Relaxed structures from a DFT study of Sn on P's site in In4AsP3 (P-43m)

They can include metastable forms and reference structures, such as a clean host or a free molecule. Learned potentials proposed many of the starting structures, and made any amorphous part.

A periodic cell (As6In24P17Sn, charge -1), relaxed in HSE06:
48
Lattice="-5.9341 -5.9341 5.9341 -5.9341 5.9341 5.9341 -5.9341 0 -11.8683" pbc="T T T"
In -7.436 -1.501 -10.362
In -10.384 -1.546 -7.408
In -7.518 1.405 -7.376
P -8.857 -2.988 -5.961
As -5.945 -0.064 -5.888
P -8.94 2.945 -5.919
In -10.281 -4.525 -4.504
In -7.455 -1.542 -4.386
In -10.376 1.502 -4.409
Sn -11.866 -2.966 -2.972
P -8.854 0.049 -2.953
P -2.966 -0.019 -2.971
P -11.866 2.971 -2.971
P -5.943 -2.967 -2.916
In -7.466 -4.442 -1.503
In -4.431 -1.497 -1.494
In -13.357 1.502 -1.536
In -7.405 1.544 -1.514
In -10.362 4.432 -1.516
In -10.274 -1.422 -1.423
P -8.856 -2.962 0.05
As -5.939 0.005 0.005
As -11.855 0.051 0.039
P -8.897 2.973 -0.005
In -10.35 -4.45 1.488
In -13.35 -1.548 1.465
In -7.427 -1.493 1.544
In -4.403 1.494 1.495
In -10.371 1.555 1.533
In -7.436 4.437 1.486
P -11.839 -2.971 2.933
P -5.924 2.968 2.909
P -5.961 -2.972 2.993
P -14.782 -0.064 2.95
P -3.02 -0.066 2.972
P -8.901 0.034 2.963
In -7.451 -4.45 4.437
In -10.375 -1.491 4.385
In -7.428 1.555 4.394
In -4.408 4.394 4.376
P -8.946 -2.962 5.876
As -11.863 0.007 5.924
As -5.944 0.051 5.886
P -8.902 2.974 5.929
As -5.92 5.872 5.878
In -7.526 -1.426 7.349
In -10.394 1.548 7.44
P -8.944 0.049 8.876

A periodic cell (As6In24P17Sn, charge +3, net moment 2 μB), relaxed in HSE06:
48
Lattice="-5.9341 -5.9341 5.9341 -5.9341 5.9341 5.9341 -5.9341 0 -11.8683" pbc="T T T"
In -7.465 -1.511 -10.334
In -7.753 1.349 -7.195
P -8.775 -2.917 -6.023
As -5.867 0.052 -5.986
As -11.861 -0.042 -5.91
P -9.02 3.017 -5.863
In -10.034 -4.583 -4.672
In -7.354 -1.504 -4.448
In -10.424 1.487 -4.368
Sn -11.869 -2.936 -2.99
P -8.837 0.004 -3.027
P -2.965 -0.021 -2.969
P -5.932 2.941 -2.993
P -11.866 2.999 -2.974
In -13.309 1.486 -1.583
In -4.409 -1.512 -1.502
In -7.416 1.525 -1.498
In -10.335 4.42 -1.542
In -10.006 -1.359 -1.266
As -11.871 -0.045 -0.039
As -5.943 -0.018 -0.016
As -0.061 0.057 0.048
P -8.9 2.967 -0.032
P -8.773 -3.03 0.078
In -10.327 -4.426 1.536
In -13.345 -1.555 1.499
In -10.317 1.508 1.487
In -4.51 1.517 1.511
In -7.459 4.419 1.497
In -7.385 -1.477 1.565
P -3.031 0.001 2.946
P -11.822 2.963 2.94
P -5.935 -2.99 2.985
P -14.76 -0.011 2.981
P -8.904 -0.006 2.963
P -5.98 2.964 2.99
In -7.472 -4.424 4.396
In -4.454 -1.551 4.425
In -10.422 -1.479 4.365
In -13.29 1.511 4.416
In -7.484 1.507 4.442
In -4.509 4.438 4.436
P -9.025 -3.026 5.848
As -11.862 -0.018 5.944
P -8.901 2.971 5.957
In -7.793 -1.355 7.197
In -10.392 1.531 7.421
P -8.968 0.016 8.943

A periodic cell (As6In24P17Sn, charge +3), relaxed in HSE06:
48
Lattice="-5.9341 -5.9341 5.9341 -5.9341 5.9341 5.9341 -5.9341 0 -11.8683" pbc="T T T"
In -7.47 -1.495 -10.32
In -7.88 1.407 -7.323
As -5.882 0.168 -6.119
P -8.726 -2.923 -6.031
P -9.064 3.011 -5.854
As -11.914 -5.762 -5.758
As -11.898 -0.158 -5.785
In -9.912 -4.513 -4.538
In -7.308 -1.452 -4.513
In -10.44 1.485 -4.36
P -8.751 0.078 -3.08
Sn -11.869 -3.052 -3.024
P -2.962 -0.01 -2.97
P -11.864 3.008 -2.974
In -13.29 1.488 -1.589
In -10.324 4.438 -1.559
In -4.404 -1.526 -1.529
In -7.383 1.562 -1.501
In -9.881 -1.335 -1.381
As -11.838 -0.141 -0.144
P -8.763 -3.034 0.027
As -5.947 -0.028 -0.032
P -8.903 2.974 -0.03
In -10.315 -4.423 1.498
In -13.301 -1.611 1.462
In -7.403 -1.48 1.544
In -10.323 1.474 1.452
In -4.542 1.492 1.525
In -7.456 4.405 1.523
P -11.815 -2.998 2.934
P -11.823 2.964 2.889
P -5.987 -2.987 2.989
P -14.661 -0.086 2.968
P -3.131 -0.079 2.956
P -8.903 -0.009 2.962
P -5.975 2.959 3.042
In -7.481 -4.417 4.43
In -10.405 -1.481 4.379
In -13.257 1.488 4.399
In -4.495 -1.61 4.467
In -7.477 1.465 4.479
In -4.559 4.487 4.505
P -9.042 -3.032 5.892
As -11.854 -0.027 5.96
P -8.894 2.976 5.957
In -7.938 -1.343 7.328
In -10.423 1.571 7.425
P -9.059 0.094 9.005

A periodic cell (As6In24P17Sn, charge +1), relaxed in HSE06 with forces of up to 0.25 eV/Å left:
48
Lattice="-5.9341 -5.9341 5.9341 -5.9341 5.9341 5.9341 -5.9341 0 -11.8683" pbc="T T T"
In -10.361 -1.575 -7.426
In -7.783 1.468 -7.36
As -5.909 0.127 -6.078
P -8.763 -2.955 -6.026
P -9.013 3.013 -5.87
As -11.854 -0.135 -5.815
In -10.182 -4.499 -4.63
In -7.399 -1.451 -4.469
In -10.381 1.479 -4.354
In -13.356 4.436 -4.434
Sn -11.699 -2.967 -2.97
P -5.923 -2.909 -2.982
P -8.837 0.025 -2.967
P -2.971 -0.018 -2.99
P -5.916 2.94 -3.002
P -11.853 2.99 -2.981
In -13.281 1.477 -1.553
In -10.324 4.456 -1.57
In -7.413 -4.409 -1.539
In -4.411 -1.5 -1.502
In -7.421 1.545 -1.509
In -10.178 -1.427 -1.332
As -11.815 0.036 0.042
As -5.958 -0.02 -0.025
P -8.908 2.996 -0.025
P -8.785 -2.976 0.071
In -10.323 -4.415 1.487
In -13.315 -1.524 1.487
In -4.501 1.479 1.482
In -10.346 1.565 1.525
In -7.441 4.419 1.495
In -7.399 -1.484 1.563
P -14.766 -0.009 2.915
P -3.05 -0.043 2.924
P -5.932 -2.98 2.984
P -8.898 0.017 2.974
P -5.975 2.906 2.966
In -7.438 -4.459 4.395
In -10.403 -1.486 4.363
In -4.508 4.392 4.391
In -7.45 1.458 4.487
P -9.015 -3.049 5.833
As -11.867 0 5.921
As -5.936 5.915 5.894
P -8.891 2.967 5.951
In -7.802 -1.48 7.32
In -10.382 1.525 7.43
P -8.964 0.022 8.945

A periodic cell (As6In24P17Sn, charge +2, net moment 3 μB), relaxed in DD-RSH-CAM:
48
Lattice="-5.9341 -5.9341 5.9341 -5.9341 5.9341 5.9341 -5.9341 0 -11.8683" pbc="T T T"
In -7.67 1.301 -7.259
P -8.841 -2.941 -5.975
As -5.88 -0.012 -5.936
P -8.956 2.988 -5.916
In -10.126 -4.632 -4.631
In -7.395 -1.527 -4.419
In -10.393 1.513 -4.397
Sn -11.865 -2.959 -2.98
P -8.831 0.043 -3.018
P -2.966 -0.012 -2.977
P -11.866 2.987 -2.977
In -13.34 1.513 -1.556
In -7.397 -4.424 -1.522
In -4.415 -1.5 -1.509
In -7.404 1.54 -1.502
In -10.341 4.407 -1.53
In -10.11 -1.315 -1.328
P -8.833 -2.995 0.029
As -11.884 0.016 0.004
As -5.936 -0.007 -0.014
As -0.049 -0.013 -0.021
P -8.893 2.966 -0.018
In -10.332 -4.424 1.516
In -13.335 -1.561 1.49
In -7.414 -1.48 1.533
In -10.334 1.526 1.506
In -4.469 1.511 1.503
In -7.45 4.432 1.49
P -11.841 -2.981 2.947
P -3.03 -0.045 2.934
P -5.961 2.965 2.948
P -5.959 -2.981 2.968
P -14.765 -0.047 2.978
P -8.9 0.006 2.958
P -11.839 2.964 2.967
In -7.467 -4.424 4.4
In -4.463 -1.56 4.421
In -10.388 -1.48 4.383
In -7.466 1.528 4.411
In -4.466 4.407 4.398
P -8.966 -2.994 5.885
As -11.866 -0.007 5.929
As -5.91 0.016 5.907
P -8.907 2.967 5.932
In -7.688 -1.312 7.238
In -10.398 1.541 7.416
In -7.456 4.406 7.444
P -8.966 0.044 8.927

A periodic cell (As6In24P17Sn, charge +1, net moment 2 μB), relaxed in DD-RSH-CAM:
48
Lattice="-5.9341 -5.9341 5.9341 -5.9341 5.9341 5.9341 -5.9341 0 -11.8683" pbc="T T T"
In -7.45 -1.498 -10.341
In -7.683 1.419 -7.348
P -8.796 -2.954 -5.992
As -5.913 0.034 -5.984
As -11.883 -5.899 -5.897
As -11.886 -0.028 -5.914
P -8.999 2.981 -5.891
In -10.114 -4.511 -4.526
In -7.38 -1.5 -4.448
In -10.404 1.489 -4.391
Sn -11.865 -2.975 -2.976
P -2.965 -0.016 -2.97
P -8.813 0.051 -3.013
P -11.864 2.982 -2.974
In -13.326 1.49 -1.557
In -4.418 -1.514 -1.509
In -7.405 1.548 -1.507
In -10.345 4.435 -1.538
In -10.099 -1.394 -1.402
P -8.814 -3.002 0.042
As -11.847 -0.025 -0.028
As -5.947 -0.014 -0.017
P -8.904 2.973 -0.019
In -10.336 -4.439 1.5
In -13.336 -1.569 1.468
In -7.416 -1.487 1.543
In -10.346 1.514 1.497
In -4.475 1.492 1.504
In -7.449 4.417 1.503
P -11.837 -2.982 2.937
P -5.964 -2.979 2.989
P -14.735 -0.06 2.962
P -3.063 -0.057 2.96
P -8.902 0.01 2.963
P -11.851 2.964 2.957
P -5.951 2.963 2.971
In -7.464 -4.435 4.428
In -10.392 -1.484 4.386
In -13.328 1.489 4.422
In -7.455 1.512 4.434
In -4.483 4.438 4.434
In -4.461 -1.566 4.457
P -8.991 -3 5.882
As -11.857 -0.012 5.947
P -8.896 2.976 5.945
In -7.702 -1.4 7.331
In -10.398 1.552 7.433
P -8.985 0.054 8.932

A periodic cell (As6In24P17Sn, net moment 1 μB), relaxed in DD-RSH-CAM:
48
Lattice="-5.9341 -5.9341 5.9341 -5.9341 5.9341 5.9341 -5.9341 0 -11.8683" pbc="T T T"
In -7.433 -1.487 -10.353
In -10.36 -1.539 -7.424
In -7.615 1.474 -7.333
P -8.791 -2.964 -6.016
As -5.933 0.009 -5.95
P -9 2.98 -5.879
In -10.215 -4.467 -4.581
In -7.416 -1.51 -4.424
In -10.397 1.472 -4.386
Sn -11.84 -2.954 -2.978
P -5.925 -2.956 -2.952
P -8.861 0.011 -2.966
P -2.966 -0.026 -2.979
P -11.862 2.979 -2.979
P -5.935 2.953 -3.013
In -13.316 1.47 -1.562
In -7.431 -4.431 -1.515
In -4.418 -1.507 -1.495
In -7.422 1.53 -1.52
In -10.356 4.453 -1.543
In -10.201 -1.467 -1.361
As -11.836 0.019 0.022
As -5.947 -0.008 -0.011
P -8.906 2.982 -0.032
P -8.806 -2.99 0.082
In -10.345 -4.443 1.499
In -13.36 -1.528 1.473
In -10.35 1.549 1.514
In -4.447 1.493 1.486
In -7.443 4.423 1.48
In -7.402 -1.489 1.561
P -14.791 -0.012 2.936
P -5.944 2.957 2.935
P -5.928 -2.976 2.992
P -8.898 0.026 2.963
P -3.014 -0.02 2.961
In -7.452 -4.446 4.407
In -10.403 -1.486 4.359
In -7.439 1.528 4.426
In -4.455 4.414 4.391
P -8.998 -3.001 5.83
As -11.86 -0.001 5.924
As -5.945 -0.012 5.923
P -8.891 2.978 5.947
As -5.935 5.92 5.9
In -7.629 -1.485 7.291
In -10.376 1.53 7.435
P -8.934 0.011 8.886

A periodic cell (As6In24P17Sn, charge -1), relaxed in DD-RSH-CAM:
48
Lattice="-5.9341 -5.9341 5.9341 -5.9341 5.9341 5.9341 -5.9341 0 -11.8683" pbc="T T T"
In -7.436 -1.501 -10.362
In -10.384 -1.546 -7.408
In -7.518 1.405 -7.376
P -8.857 -2.988 -5.961
As -5.945 -0.064 -5.888
P -8.94 2.945 -5.919
In -10.281 -4.525 -4.504
In -7.455 -1.542 -4.386
In -10.376 1.502 -4.409
Sn -11.866 -2.966 -2.972
P -8.854 0.049 -2.953
P -2.966 -0.019 -2.971
P -11.866 2.971 -2.971
P -5.943 -2.967 -2.916
In -7.466 -4.442 -1.503
In -4.431 -1.497 -1.494
In -13.357 1.502 -1.536
In -7.405 1.544 -1.514
In -10.362 4.432 -1.516
In -10.274 -1.422 -1.423
P -8.856 -2.962 0.05
As -5.939 0.005 0.005
As -11.855 0.051 0.039
P -8.897 2.973 -0.005
In -10.35 -4.45 1.488
In -13.35 -1.548 1.465
In -7.427 -1.493 1.544
In -4.403 1.494 1.495
In -10.371 1.555 1.533
In -7.436 4.437 1.486
P -11.839 -2.971 2.933
P -5.924 2.968 2.909
P -5.961 -2.972 2.993
P -14.782 -0.064 2.95
P -3.02 -0.066 2.972
P -8.901 0.034 2.963
In -7.451 -4.45 4.437
In -10.375 -1.491 4.385
In -7.428 1.555 4.394
In -4.408 4.394 4.376
P -8.946 -2.962 5.876
As -11.863 0.007 5.924
As -5.944 0.051 5.886
P -8.902 2.974 5.929
As -5.92 5.872 5.878
In -7.526 -1.426 7.349
In -10.394 1.548 7.44
P -8.944 0.049 8.876

A periodic cell (As6In24P17Sn, charge +3, net moment 2 μB), relaxed in DD-RSH-CAM:
48
Lattice="-5.9341 -5.9341 5.9341 -5.9341 5.9341 5.9341 -5.9341 0 -11.8683" pbc="T T T"
In -7.466 -1.511 -10.333
In -7.754 1.359 -7.201
P -8.77 -2.913 -6.025
As -5.867 0.057 -5.991
As -11.861 -0.047 -5.907
P -9.025 3.021 -5.86
In -10.032 -4.573 -4.667
In -7.351 -1.502 -4.449
In -10.425 1.488 -4.366
Sn -11.869 -2.936 -2.989
P -8.836 0.005 -3.031
P -2.965 -0.023 -2.969
P -5.932 2.939 -2.993
P -11.866 3.001 -2.974
In -13.308 1.486 -1.584
In -4.408 -1.514 -1.502
In -7.418 1.526 -1.5
In -10.335 4.421 -1.543
In -10.004 -1.367 -1.272
As -11.871 -0.05 -0.042
As -5.944 -0.019 -0.017
P -8.902 2.966 -0.032
P -8.77 -3.034 0.082
In -10.326 -4.428 1.537
In -13.346 -1.555 1.5
In -10.319 1.506 1.485
In -4.51 1.518 1.512
In -7.46 4.416 1.497
In -7.385 -1.478 1.568
P -3.031 0.001 2.945
P -11.822 2.963 2.939
P -5.934 -2.991 2.986
P -14.76 -0.011 2.982
P -8.904 -0.004 2.963
P -5.981 2.963 2.991
In -7.472 -4.425 4.395
In -4.452 -1.551 4.424
In -10.422 -1.479 4.362
In -13.29 1.512 4.415
In -7.482 1.505 4.444
In -4.512 4.44 4.437
P -9.029 -3.029 5.844
As -11.861 -0.019 5.946
As -5.995 -5.872 5.988
P -8.9 2.97 5.957
In -7.795 -1.362 7.202
In -10.39 1.532 7.422
P -8.97 0.016 8.945

A periodic cell (As6In24P17Sn, charge +3), relaxed in DD-RSH-CAM:
48
Lattice="-5.9341 -5.9341 5.9341 -5.9341 5.9341 5.9341 -5.9341 0 -11.8683" pbc="T T T"
In -7.47 -1.492 -10.319
In -7.889 1.415 -7.326
As -5.883 0.179 -6.126
P -8.718 -2.916 -6.034
P -9.073 3.017 -5.85
As -11.913 -5.752 -5.751
As -11.9 -0.164 -5.781
In -9.903 -4.507 -4.539
In -7.302 -1.445 -4.516
In -10.444 1.483 -4.359
P -8.749 0.08 -3.084
Sn -11.868 -3.036 -3.013
P -2.962 -0.014 -2.97
P -11.864 3.01 -2.974
In -13.287 1.485 -1.59
In -10.326 4.441 -1.559
In -4.403 -1.531 -1.529
In -7.388 1.562 -1.5
In -9.874 -1.348 -1.389
As -11.835 -0.15 -0.15
P -8.759 -3.04 0.034
As -5.95 -0.032 -0.035
P -8.909 2.974 -0.03
In -10.328 1.469 1.449
In -10.316 -4.424 1.501
In -13.303 -1.611 1.463
In -7.403 -1.481 1.547
In -4.545 1.492 1.522
In -7.458 4.4 1.523
P -11.818 -2.999 2.935
P -11.825 2.963 2.887
P -5.984 -2.989 2.989
P -14.659 -0.084 2.972
P -3.135 -0.078 2.952
P -8.903 -0.008 2.962
P -5.975 2.959 3.044
In -7.479 -4.419 4.427
In -10.405 -1.482 4.377
In -13.254 1.488 4.403
In -4.493 -1.61 4.466
In -7.472 1.461 4.482
In -4.565 4.493 4.508
P -9.045 -3.037 5.886
As -11.851 -0.031 5.964
P -8.889 2.976 5.956
In -7.944 -1.351 7.33
In -10.418 1.571 7.424
P -9.06 0.094 9.008

A periodic cell (As6In24P17Sn, charge +1), relaxed in DD-RSH-CAM:
48
Lattice="-5.9341 -5.9341 5.9341 -5.9341 5.9341 5.9341 -5.9341 0 -11.8683" pbc="T T T"
In -7.431 -1.484 -10.347
In -10.346 -1.539 -7.436
In -7.723 1.532 -7.306
P -8.733 -2.936 -6.062
As -5.921 0.09 -6.03
As -11.87 -0.096 -5.869
P -9.051 3.023 -5.838
In -10.154 -4.437 -4.656
In -7.387 -1.474 -4.455
In -10.405 1.459 -4.355
Sn -11.774 -2.947 -2.982
P -5.914 -2.935 -2.976
P -8.864 -0.017 -2.97
P -2.969 -0.029 -2.985
P -5.951 2.939 -3.01
P -11.854 2.993 -2.981
In -13.279 1.455 -1.581
In -10.339 4.462 -1.56
In -7.408 -4.417 -1.526
In -4.407 -1.512 -1.493
In -7.436 1.522 -1.516
In -10.147 -1.483 -1.298
As -11.827 0.002 0.021
As -5.955 -0.018 -0.021
P -8.912 2.986 -0.038
P -8.765 -3.011 0.111
In -10.34 -4.433 1.507
In -13.358 -1.515 1.493
In -10.341 1.549 1.513
In -4.488 1.488 1.488
In -7.447 4.411 1.485
In -7.384 -1.487 1.578
P -14.8 0.027 2.925
P -5.905 -2.985 2.991
P -8.897 0.019 2.968
P -3.01 0.008 2.951
P -5.968 2.933 2.964
In -10.426 -1.48 4.344
In -7.446 -4.448 4.385
In -4.499 4.421 4.399
In -7.448 1.485 4.467
P -9.047 -3.051 5.79
As -5.945 -5.919 5.92
As -11.865 -0.002 5.927
P -8.883 2.973 5.96
In -7.75 -1.533 7.259
In -10.364 1.513 7.433
P -8.929 -0.015 8.911
